Task: estimate the SevenNet-0 (machine-learned potential) result for molybdenum monophosphide (P6̄m2, hexagonal) ((0001)-plane biaxial strain: -2%).
Answer: E(ε) − E(0) 8.397 meV per atom and average in-plane stress (σxx + σyy)/2 (tensile > 0) -4.592 GPa

Task: estimate the PBE result for ScInO3 (R3c) (-0.75% biaxial strain in the (10-10) plane).
Answer: electron band mass 0.40 mₑ

Q: What does PBE give for IrPtSi₂ (P2₁/m, monoclinic) ((010) plane strained biaxially by +2%, remaining dimensions unchanged)?
A: The density of states within about 0.2 eV of the Fermi energy is 0.159 states/eV per atom, the E(ε) − E(0) is 16.81 meV per atom and the average in-plane stress (σxx + σyy)/2 (tensile > 0) is 8.631 GPa.

Q: What does PBEsol give for ordered Zr₀.₂₅Ti₀.₇₅Si₀.₇₅Ge₀.₂₅ (Pm, monoclinic)?
A: The density of states within about 0.2 eV of the Fermi energy is 0.299 states/eV per atom.

Task: estimate the mBJ result for Ag3BO3 (R-3c) (+1.5% biaxial strain in the (0001) plane).
Answer: calculated smallest direct gap 1.740 eV

Q: What does rSCAN give for TaNbC (P3m1) (+1.5% biaxial strain in the (10-10) plane) (remark: doubtful: the k-mesh, or the interpolation on it, may be too coarse)?
A: The density of states within about 0.2 eV of the Fermi energy is 0.231 states/eV per atom.

Task: estimate the GFN1-xTB (tight binding) result for ordered Ta₀.₅Nb₀.₅WS₄ (Pmm2, orthorhombic).
Answer: volume per atom 16.6 Å³/atom

Task: estimate the PBEsol+D3 result for LiInOTe (Pmm2, orthorhombic) (remark: doubtful: it includes the strain energy of another functional's geometry).
Answer: formation energy from the elements -0.98 eV atom⁻¹

Q: What does SevenNet-0 (machine-learned potential) give for NaZn₂BO₃F₂ (C2, monoclinic) (5 GPa)?
A: The volume per atom is 11.0 Å³/atom.

Task: estimate the PW91 result for Pb₃Se₂Te (P3̄m1, trigonal).
Answer: volume per atom 31.6 Å³/atom

Q: What does SevenNet-0 (machine-learned potential) give for an ultrathin sheet of germanium(II) oxide (remark: without LO-TO splitting)?
A: The highest phonon wavenumber at q = 0 (without LO–TO splitting) is 441 cm-1.

Task: estimate the r2SCAN result for PbBaZr₂O₆ (P4/mmm, tetragonal).
Answer: volume per atom 14.6 Å³/atom